Computed values

r2SCAN run on InGaAlAs3 (space group P63mc) finished: calculated energy gap = 0.6 eV
PET-OMat-S (machine-learned potential) run on hexagonal FeSbS2Te2 (space group P-6m2) (remark: doubtful: it relaxed to a cell whose proportions differ from the given one's by over 8%) finished: V/N = 23 Å³/atom
MACE-MPA-0 (machine-learned potential) run on orthorhombic CdB2CSi (space group Ima2), at 9 GPa finished: V/N = 12 Å³/atom
MACE-MPA-0 (machine-learned potential) run on orthorhombic AlP3N4 (space group Pmm2) (remark: doubtful: it includes the strain energy of another functional's geometry) finished: formation enthalpy = 0.1 eV/atom